Calculated properties

With PBEsol on HSE06 geometries, we obtain for the K(Ga) defect in α-GaN (charge -1, spin 1/2, about Cs symmetry, nucleus: Ga with 4 N at 1.93 to 1.96 Å, 1.96 Å from the atom with the most spin) (remark: the isotropic part lacks core polarization) an isotropic hf interaction constant a of ⁶⁹Ga of -59.7 MHz and a b(⁶⁹Ga) (axial hf term, A∥ = a + 2b) of -2.13 MHz.
Calculations on Au on Ga's site in β-Ga2O3 (space group C2/m) (charge +1, spin 1/2, on the Ga site with 6 O at a mean 2.00 Å, about C1 symmetry, nucleus: Ga with 4 O at 1.83 to 1.85 Å, 3.42 Å from the atom with the most spin) with DD-PBE0 on HSE06 geometries (remark: the isotropic part lacks core polarization) yield an isotropic hf interaction constant a of ⁶⁹Ga of -22.1 MHz and a b(⁶⁹Ga) (axial hf term, A∥ = a + 2b) of 2.72 MHz.